Simulation summary

Compound, Space group, Method, Result
CuP2TeO8, "P21/m, No. 11", r2SCAN, enthalpy of formation -1.76 eV atom⁻¹
In5NiSr, "P4/mmm, No. 123", r2SCAN, electronic density of states at the Fermi level N(EF) 0.40 per eV per atom